Calculated properties

1. CrGaTa (No. 12), Fe incorporated on the Cr sublattice, 1/12 substitution: DFT-r2SCAN (remark: doubtful) lattice parameter along the a axis 8.680 Å, b-axis lattice constant 5.068 Å, lattice constant c 4.931 Å, relative variation of the volume per atom 3.554 %
2. PSYZn (No. 166): HSE06+D3 lattice parameter along the a axis 4.015 Å, lattice constant c 37.67 Å, ρ 4.117 g/cm^3, average nearest-neighbor distance 2.516 Å, mean interlayer distance 12.56 Å